MgBi$_2$O$_6$ (C2/m, No. 12)
functional: r2SCAN
⟨d$_{NN}$⟩ (Bi site, 5-fold coordination): 2.082 Å

HgTlBiSnBr$_4$ (Cm, No. 8)
functional: r2SCAN
⟨d$_{NN}$⟩ (Bi site, 5-fold coordination): 3.119 Å